At the RPBE ΔSCF on r²SCAN+rVV10 geometries level, a C atom (bonded to 2 H, C and I) of intact adsorbed EtI on Ru(0001) slab with an ordered (2×2) overlayer of O adatoms in threefold hcp positions (¼ monolayer) (surface coverage 0.99 nm⁻²) (remark: not checked against measurements) shows a core-level C 1s binding-energy shift (relative to C bonded to 2 H, C and I in gaseous EtI, after adding the adsorbate-free surface's work function) of -2.03 eV.
According to HSE06-D3//r²SCAN+rVV10, BuNH2 adsorbed on dried amorphous SiO2, with strained, exposed Si and 1.4 free OH per nm² (non-dissociative adsorption, θ = 0.69 nm⁻²) (remark: the same calculation in r2SCAN+rVV10 missed its lab check; one small patch, and a learned potential made the glass; the surface is metastable, as it has a lower form) has an adsorbate binding energy E_b (more negative = stronger binding) of -2.14 eV.